Computed values

According to PET-OMAD-S (machine-learned potential), MoNb3Si8 (P2/m) has a minimum optical phonon frequency ω_min at the Γ point (imaginary modes negative) of 144.4 cm⁻¹.

At the GGA-PBE level, SiGe (Imm2) (+2% biaxial strain in the (001) plane) shows a minimum optical phonon frequency ω_min at the Γ point (imaginary modes negative) of 63.75 cm⁻¹.

At the Stillinger-Weber (force field) level, ordered Cd0.5Zn0.5Se (R3m) ((0001) biaxial strain, ε = -1%) shows a minimum optical phonon frequency ω_min at the Γ point (imaginary modes negative) of 74.57 cm⁻¹.

At the PET-OMat-S (machine-learned potential) level, ordered Ta0.25Nb0.75As0.5P0.5 (Cm) shows a minimum optical phonon frequency ω_min at the Γ point (imaginary modes negative) of 124.4 cm⁻¹.